| compound | system | theory | remark | result |
|---|---|---|---|---|
| dissociation of adsorbed SiHCl into adsorbed SiCl and H on Mo(321) | - | optB88-vdW//rev-vdW-DF2 | the same calculation in rev-vdW-DF2 missed its lab check | intrinsic activation energy of the surface step, from the adsorbed reactant 0.06 eV |
| reaction Ru(EtCp)(dmpd)* → Ru(EtCp)* + dmpd* on Ru(10-15) | dmpd: 2,4-dimethylpentadienyl | rev-vdW-DF2 | this method missed its lab check; the barrier may be far too high, as the path may not begin at the reactant's lowest pose | intrinsic activation energy of the surface step, from the adsorbed reactant 0.58 eV; ETS relative to the gas-phase reactant -3.55 eV |
| dissociation of adsorbed ZnCl into adsorbed Zn and Cl on Rh(111) | - | optB88-vdW//rev-vdW-DF2 | the same calculation in rev-vdW-DF2 missed its lab check | intrinsic activation energy of the surface step, from the adsorbed reactant 0.20 eV |